Simulation summary

Within r²SCAN, a (111)-oriented surface of Bi2BaO6 (space group Fddd) (terminated by O over O, Ba and O) is found to have a surface energy per unit area of 0.91 J/m². A (10-1)-oriented surface of PaCs2F7 (space group C2/c) (terminated by F over Cs) was studied in r²SCAN, where its surface energy per unit area equals 0.18 J/m². A (100)-oriented surface of C2H8Cl2CuN4 (space group C2/c) (terminated by CuNCl over N) was studied in r2SCAN+rVV10, where its surface energy per unit area equals 0.36 J/m². A (001)-oriented surface of NiYBC (space group P4/nmm) (terminated by YC over B) was studied in r²SCAN, where its surface energy per unit area equals 1.44 J/m². Within r²SCAN, a (010)-oriented surface of CrMgCa2N4 (space group Pmn2_1) (terminated by Ca2N2 over MgCr) is found to have a surface energy per unit area of 1.03 J/m². A (0001)-oriented surface of PdLi2 (space group P6/mmm) (terminated by a half layer of Li over Pd) was studied in r²SCAN, where its surface energy per unit area equals 0.98 J/m². A (101)-oriented surface of Cu2La2CaO6 (space group I4/mmm) (terminated by CuO over O) was studied in r²SCAN, where its surface energy per unit area equals 1.08 J/m². A (101)-oriented surface of Pb2KBr5 (space group I4/mcm) (terminated by a half layer of Br over Br and Pb) was studied in r2SCAN+rVV10, where its surface energy per unit area equals 0.26 J/m². A (10-12)-oriented surface of GaLaTeO6 (space group P-31c) (terminated by 2 O over 2 O and GaTe) was studied in r²SCAN, where its surface energy per unit area equals 1.08 J/m². Within r²SCAN, a (10-11)-oriented surface of PdV2C (space group R-3m) (terminated by a half layer of Pd over V) is found to have a surface energy per unit area of 2.42 J/m². A (010)-oriented surface of RbVO5P (space group P2_12_12_1) (terminated by O over P, 2 O and O) was studied in r2SCAN+U, where its surface energy per unit area equals 0.62 J/m². A (001)-oriented surface of Pd2Ca2Sb (space group C2/c) (terminated by a half layer of Sb over Ca) was studied in r²SCAN, where its surface energy per unit area equals 0.98 J/m². The (100) surface of MnFe(PO4)2 (space group Pmn21) (ending in 2 O over MnFeP2O4) was studied in r2SCAN+U, where its surface energy per unit area equals 0.41 J/m². Within r2SCAN+U+rVV10, a (011)-oriented surface of CoSeO4·5H2O (space group P-1) (terminated by O (out of OH2) over 2 H (out of OH2) and H) is found to have a surface energy per unit area of 0.32 J/m². A (001)-oriented surface of RhNb (space group P2/m) (terminated by RhNb over RhNb) was studied in r²SCAN, where its surface energy per unit area equals 2.35 J/m². Within r²SCAN, the (10-12) surface of HfNb2C3 (space group P-3m1) (ending in HfNb2C3 over HfNb2C3) is found to have a surface energy per unit area of 1.66 J/m².